Simulation summary

monoclinic HfO₂ in P2₁/c, nitrogen substituting for oxygen adjacent to a hydrogen interstitial (N(O)–Hᵢ), at the O site with 4 Hf neighbors (average distance 2.20 Å), spin moment 1 μB in the -1 charge state and 0 μB in the -2 charge state, with the -1 charge state in a metastable structure / HISS + one-dimensional multiphonon theory with HSE06 coupling (remark: one charge is never the lowest (negative U); the pair isn't bound at some charges; one vibration describes it poorly; depends on where the coupling is taken; such values missed their lab check badly, and real capture can be far faster) / direct NMP electron capture cross section, 300 K, charge state -1 6.7e-19 cm²
4H-SiC, fluorine substituting for carbon (FC), quasi-cubic (k) C site, total magnetic moment 0 μB for q = +3 and 1 μB for q = +2, metastable configuration for q = +3 / HSE06 + one-dimensional multiphonon theory (remark: one charge is never the lowest (negative U); the repulsion is overstated; such values missed their lab check badly, and real capture can be far faster) / direct non-radiative multiphonon capture cross-section for holes at room temperature, defect initially in charge state +2 1.3e-21 cm² / direct non-radiative multiphonon capture cross-section for holes at 150 K, defect initially in charge state +2 3.4e-23 cm² / direct non-radiative multiphonon capture cross-section for holes at 450 K, defect initially in charge state +2 8.4e-21 cm² / direct multiphonon hole capture coefficient at room temperature for the defect in charge state +2 1.2e-14 cm³/s / apparent activation energy E_σ for hole capture at charge +2, from the cross-section near 300 K 0.12 eV
beta-Si₃N₄ in P6₃/m, nitrogen self-interstitial (Nᵢ), total spin moment of 1 μB in the +2 charge state and 0 μB in the +1 charge state / DD-r2SCAN + one-dimensional multiphonon theory with HSE06 coupling (remark: from an extrapolated curve; such values missed their lab check badly, and real capture can be far faster) / direct non-radiative multiphonon capture cross-section for holes at room temperature, defect initially in charge state +1 4.1e-21 cm²
diamond cubic Si in Fd3̄m, substitutional gold dopant adjacent to a substitutional carbon dopant (AuSi–CSi), total spin moment of 1 μB in the 0 charge state and 2 μB in the -1 charge state / r2SCAN + one-dimensional multiphonon theory with HSE06 coupling (remark: the spin is unsure; other routes probably dominate; such values missed their lab check badly, and real capture can be far faster) / direct NMP electron capture cross section, 300 K, charge state 0 7.2e-20 cm²